DFT results

| formula | symmetry | case | theory | Debye temperature (elastic) [K] | measured |
|---|---|---|---|---|---|
| MoTiN2 | P-6m2, #187 | - | DFT (PBEsol) | 755.3 | - |
| Sr4SeO3 | Pm-3m, #221 | - | PET-OMAD-S (machine-learned potential) | 367.1 | - |
| wurtzite beryllium selenide | - | - | DFT (PBEsol) | 449.8 | - |
| WHfC | P3m1, #156 | - | DFT (PBEsol) | 383.0 | - |
| Ga2Au | Fm-3m, #225 | in the unit cell of PtGa2 | DFT (PBEsol) | 168.2 | unstrained Ga2Au (CaF2 type, Fm-3m): Debye temperature = 192 K (calorimetric, from 1.4-4.2 K heat capacity, low-temperature calorimetry) |
| GaYN2 | P-4m2, #115 | - | DFT (PBEsol) | 340.3 | - |
| TaTiC2 | P4/mmm, #123 | - | DFT (r2SCAN) | 722.0 | - |
| GaAgPtRu | F-43m, #216 | - | DFT (r2SCAN) | 259.6 | - |
| Ru3Ag | P4/mmm | - | DFT (PBEsol) | 426.8 | - |
| PdCa | Pm-3m, #221 | in the unit cell of CaCd | DFT (PBEsol) | 178.8 | - |
| Ir3Ni | P4/mmm, #123 | - | DFT-LDA | 441.3 | - |
| PbGeSeTe | R3m | - | DFT (PBEsol) | 212.6 | - |
| AlB2-type tantalum diboride | - | under 6 GPa | DFT (PBEsol) | 677.9 | TaB2 (P6/mmm) at ambient pressure: Debye temperature = 452 K (calorimetric, low temperature, acoustic modes only convention, low-temperature heat capacity) |
| zinc silicon nitride | P3m1, #156 | - | DFT-LDA | 691.1 | - |
| RuVSi | F-43m, #216 | - | DFT (r2SCAN) | 306.8 | - |
| HgBeS2 | R3m | - | DFT (PBEsol) | 274.6 | - |